First-principles data

Compound & Symmetry & Functional & Result \\
\hline
orthorhombic U$_{2}$Ta$_{6}$O$_{19}$ (uranium tantalum oxide) & No. 63 & r²SCAN+U & abs(m$_{spin}$) on U (SOC) 1.57 μB; total spin moment (SOC included) 3.78 μB per formula unit \\
rhombohedral Ag$_{6}$SbF$_{12}$ & No. 148 & r2SCAN meta-GGA & shortest Sb–F distance 1.90 Å; shortest Ag–F distance 2.21 Å \\